DFT results

When an adlayer of atomic Mo on Mo/Si-terminated tetragonal MoSi2(110) (in-plane cell area 1.25 nm²) is calculated with optB88-vdW//rev-vdW-DF2 (remark: not checked against measurements), the mean formation energy per adsorbate (0.8 per nm², against Mo(s)) is 1.81 eV and the mean formation energy per adsorbate (16.8 per nm², against Mo(s)) is 0.65 eV. We ran r2SCAN+rVV10//rev-vdW-DF2 on an adlayer of atomic Ti on Si/Ti-terminated C54-TiSi2(131) (axes a < b < c) (1.11 nm² cell) (remark: not checked against measurements; the program warned about an electronic state) and found that its mean formation energy per adsorbate (16.3 per nm², against Ti(s)) is 0.08 eV. When OH adsorbed on Mo(110) (in-plane cell area 1.12 nm²) is calculated with r2SCAN+rVV10//rev-vdW-DF2, the mean formation energy per adsorbate (0.9 per nm², against H2O(g) and H2(g)) is -1.56 eV, the mean formation energy per adsorbate (2.7 per nm², against H2O(g) and H2(g)) is -1.57 eV, the mean formation energy per adsorbate (5.3 per nm², against H2O(g) and H2(g)) is -1.51 eV, the mean formation energy per adsorbate (8.0 per nm², against H2O(g) and H2(g)) is -1.47 eV, the mean formation energy per adsorbate (10.7 per nm², against H2O(g) and H2(g)) is -1.44 eV and the mean formation energy per adsorbate (14.3 per nm², against H2O(g) and H2(g)) is -1.35 eV.